Simulation summary

free-standing (110)-oriented anatase TiO2 film (I41/amd, 12 cation layers thick), with 3 H2O taken up on each face per 25 Å² cell by HSE06 on r2SCAN+rVV10 geometries (remark: not checked against measurements; these methods wrongly put other TiO2 phases below rutile) => total energy referenced to the bulk P42/mnm rutile phase and isolated H2O molecules (T = 0 K) -235.6 meV per cation, bulk energy difference ΔE (parent crystal minus P42/mnm rutile) -91.7 meV per cation